crystal, system, functional, remark, rise of the departing fragment (at 16.26 fs) [Å], rise of the departing fragment (at 33.76 fs) [Å], rise of the departing fragment (at 57.76 fs) [Å], rise of the departing fragment (at 88.69 fs) [Å], rise of the departing fragment (at 136.01 fs) [Å], rise of the departing fragment (at 178.01 fs) [Å]
"reconstructed, initially unterminated m-HfO2(001) with 2 Cl substituting for each O (2.8 per nm²)", "recoil ejection of HfCl from the surface, outward-normal kick to HfCl (3× Hf-O, 1× Hf-Cl surface bonds, Hf at −2.27 Å relative to the highest atom), 1.06 nm² cell area, 0 K, one trajectory, 12.06 eV recoil, fragment comprising the kicked atoms and ligands that remained bound to them, less any that dissociated", r²SCAN molecular dynamics, "may be off, as the trajectory didn't conserve energy well", 0.52, 1.02, 1.54, 2.00, 2.51, 3.00